Calculated properties

Crystal; Case; Functional; Remark; Result
amorphous indium gallium zinc oxide with an atomic ratio of In:Ga:Zn = 2:1:3; "Ga atom (bonded to 5 O and 1 H; to 5 O without the defect; 1.89 Å from the defect) at interstitial H (charge -1; as H on metal; nearest metals In at 1.8 Å, Ga at 1.9 Å, Zn at 2.5 Å, Zn at 3.2 Å and In at 3.3 Å)"; LAK on r²SCAN geometries; "such values missed their lab check; a learned potential made the glass; usually not the lowest form at this charge; includes a lasting rearrangement of the glass"; quadrupole coupling C_Q of ⁷¹Ga -20.0 MHz
amorphous indium gallium zinc oxide with an atomic ratio of In:Ga:Zn = 2:3:1; "Ga atom (bonded to 5 O; 2.54 Å from the defect) at an O vacancy holding one H (charge +1; as H on metal; the missing O was bonded to 2 In and 2 Ga; nearest metals Ga at 1.9 Å, In at 2.3 Å, Ga at 2.5 Å, In at 2.8 Å and Ga at 3.6 Å)"; r2SCAN; "such values missed their lab check; a learned potential made the glass"; "quadrupole coupling C_Q of ⁷¹Ga 23.7 MHz; field-gradient asymmetry η 0.31"
amorphous gallium-zinc oxide (1:1 Ga:Zn); "Ga atom (bonded to 4 O; 3.57 Å from the defect) at interstitial H (charge -1; as H on metal; nearest metals Ga at 1.5 Å, Zn at 2.8 Å, Zn at 2.9 Å, Ga at 3.1 Å and Ga at 3.2 Å)"; r2SCAN; "such values missed their lab check; a learned potential made the glass; usually not the lowest form at this charge"; "quadrupole coupling C_Q of ⁷¹Ga 27.9 MHz; field-gradient asymmetry η 0.48"
amorphous indium gallium zinc oxide with an atomic ratio of In:Ga:Zn = 1:4:1; "Ga atom (bonded to 4 O; to 5 O without the defect; 2.92 Å from the defect) at an O vacancy holding two H (charge +2; as one H on metal and a hydroxyl; the missing O was bonded to 1 In, 1 Ga and 1 Zn; nearest metals Ga at 2.0 Å, In at 2.2 Å, Zn at 2.2 Å, Ga at 3.2 Å and Ga at 3.8 Å)"; r2SCAN; "such values missed their lab check; a learned potential made the glass"; "quadrupole coupling C_Q of ⁷¹Ga 33.8 MHz; field-gradient asymmetry η 0.41"
low-density a-InGaZnO4 model with ρ = 4.75 g·cm⁻³; "Ga atom (bonded to 4 O; 3.68 Å from the defect) at an O vacancy holding two H (charge 0; as two H on metals; the missing O was bonded to 1 In and 3 Zn; nearest metals Zn at 1.8 Å, In at 1.9 Å, Zn at 2.0 Å, Zn at 3.2 Å and Zn at 3.2 Å)"; HSE06 on r²SCAN geometries; "such values missed their lab check; a learned potential made the glass; includes a lasting rearrangement of the glass"; quadrupole coupling C_Q of ⁷¹Ga 27.1 MHz
amorphous indium gallium zinc oxide with an atomic ratio of In:Ga:Zn = 3:2:1; Ga atom (bonded to 4 O at 1.82 to 1.87 Å) (the higher in coupling of 2 such), defect-free, quenched sample 6; r2SCAN; "such values missed their lab check; a learned potential made the glass"; "quadrupole coupling C_Q of ⁷¹Ga 19.8 MHz; field-gradient asymmetry η 0.36"
amorphous indium gallium zinc oxide with an atomic ratio of In:Ga:Zn = 2:1:2; "Ga atom (bonded to 5 O; 2.54 Å from the defect) at interstitial H (charge +1; as a hydroxyl; nearest metals Zn at 2.5 Å, Ga at 2.5 Å, Zn at 2.5 Å, In at 2.7 Å and In at 2.7 Å)"; r2SCAN; "such values missed their lab check; a learned potential made the glass; includes a lasting rearrangement of the glass"; "quadrupole coupling C_Q of ⁷¹Ga -20.9 MHz; field-gradient asymmetry η 0.56"
amorphous indium gallium zinc oxide with an atomic ratio of In:Ga:Zn = 1:3:2; Ga atom (bonded to 4 O at 1.83 to 1.88 Å), defect-free, quenched sample 8; HSE06 on r²SCAN geometries; "such values missed their lab check; a learned potential made the glass"; quadrupole coupling C_Q of ⁷¹Ga 11.7 MHz
amorphous indium gallium zinc oxide with an atomic ratio of In:Ga:Zn = 1:3:6; "Ga atom (neighbours O at 1.80, 1.84 and 1.91 Å; H at 1.60 Å; nearest metal Zn at 2.72 Å; 1.6 Å from the defect) at an O vacancy holding two H (charge 0; as two H on metals; the missing O was bonded to 2 Ga and 1 Zn; nearest metals Ga at 1.8 Å, Ga at 1.9 Å, Zn at 2.5 Å, Ga at 2.6 Å and Zn at 3.2 Å)"; LAK on r²SCAN geometries; "such values missed their lab check; a learned potential made the glass"; "quadrupole coupling C_Q of ⁷¹Ga 15.4 MHz; field-gradient asymmetry η 0.80"
amorphous gallium-zinc oxide (5:1 Ga:Zn); "Ga atom (bonded to 4 O; to 5 O without the defect; 2.28 Å from the defect) at an O vacancy holding one H (charge +1; as H on metal; the missing O was bonded to 3 Ga; nearest metals Ga at 1.7 Å, Ga at 2.3 Å, Ga at 2.5 Å, Ga at 2.9 Å and Ga at 3.3 Å)"; HSE06 on r²SCAN geometries; "such values missed their lab check; a learned potential made the glass"; quadrupole coupling C_Q of ⁷¹Ga 26.1 MHz
amorphous In-Ga oxide (In:Ga = 2:1); "Ga atom (neighbours O at 1.83, 1.86, 2.08 and 2.11 Å; H at 1.54 Å; nearest metal In at 3.20 Å; 1.54 Å from the defect) at an O vacancy holding two H (charge 0; as two H on metals; the missing O was bonded to 1 In and 2 Ga; nearest metals Ga at 1.9 Å, Ga at 2.0 Å, In at 2.5 Å, In at 3.1 Å and In at 3.3 Å)"; r2SCAN; "such values missed their lab check; a learned potential made the glass"; "quadrupole coupling C_Q of ⁷¹Ga -35.3 MHz; field-gradient asymmetry η 0.66"
amorphous gallium-zinc oxide (2:1 Ga:Zn); Ga atom (bonded to 4 O at 1.82 to 1.91 Å), defect-free, quenched sample 5; HSE06 on r²SCAN geometries; "such values missed their lab check; a learned potential made the glass"; quadrupole coupling C_Q of ⁷¹Ga 22.4 MHz
amorphous In-Ga oxide (In:Ga = 1:2); "Ga atom (bonded to 4 O; 2.49 Å from the defect) at interstitial H (charge -1; as H on metal; nearest metals In at 1.8 Å, Ga at 2.3 Å, Ga at 2.5 Å, In at 3.0 Å and In at 3.1 Å)"; HSE06 on r²SCAN geometries; "such values missed their lab check; a learned potential made the glass; usually not the lowest form at this charge"; quadrupole coupling C_Q of ⁷¹Ga 20.4 MHz
amorphous indium-gallium oxide (1:1 In:Ga); "Ga atom (bonded to 4 O; 3.99 Å from the defect) at an O vacancy holding one H (charge +1; as H on metal; the missing O was bonded to 3 In and 1 Ga; nearest metals Ga at 1.9 Å, In at 2.3 Å, In at 2.6 Å, In at 2.7 Å and Ga at 3.6 Å)"; LAK on r²SCAN geometries; "such values missed their lab check; a learned potential made the glass; the sign means little, as η is near 1"; quadrupole coupling C_Q of ⁷¹Ga 15.0 MHz
amorphous indium-gallium oxide (1:5 In:Ga); Ga atom (bonded to 4 O at 1.82 to 1.89 Å) (the 2nd highest in coupling of 4 such), defect-free, quenched sample 4; HSE06 on r²SCAN geometries; "such values missed their lab check; a learned potential made the glass"; quadrupole coupling C_Q of ⁷¹Ga 14.4 MHz
a-Ga2O3; "Ga atom (neighbours O at 1.87, 1.93, 1.97 and 1.99 Å; H at 1.63 Å; nearest metal Ga at 3.02 Å; 1.63 Å from the defect) at interstitial H (charge -1; as H on metal; nearest metals Ga at 1.6 Å, Ga at 1.8 Å, Ga at 2.8 Å, Ga at 2.9 Å and Ga at 3.0 Å)"; r2SCAN; "such values missed their lab check; a learned potential made the glass; usually not the lowest form at this charge"; "quadrupole coupling C_Q of ⁷¹Ga 29.0 MHz; field-gradient asymmetry η 0.71"